r2SCAN gives W$_{3}$TiRh$_{2}$ intermetallic (Fmm2) a formation energy of 0.01 eV per atom.
optB86b-vdW gives the rubidium calcium thorium selenide Rb$_{2}$CaThSe$_{4}$ (P2/m) a formation energy of -1.74 eV per atom.
revTPSS predicts that the calcium lead iodide Ca$_{2}$PbI$_{6}$ (C2/m) (remark: doubtful: it includes the strain energy of another functional's geometry) has a formation energy of -1.46 eV per atom.
optB88-vdW gives CaZn$_{3}$Al intermetallic (I4mm) a formation energy of -0.28 eV per atom.
r2SCAN predicts that CaHfIrAl (F-43m) has a formation energy of -0.52 eV per atom.
optB88-vdW predicts that Cd$_{5}$SnS$_{5}$Te (P3m1) has a formation energy of -0.54 eV per atom.
vdW-DF3-opt2 gives BaSn2 (P63/mmc) (remark: doubtful: it includes the strain energy of another functional's geometry) a formation energy of -0.61 eV per atom.
PBEsol predicts that Ta$_{2}$PtAl$_{3}$ intermetallic (P6$_{3}$/mmc) has a formation energy of -0.62 eV per atom.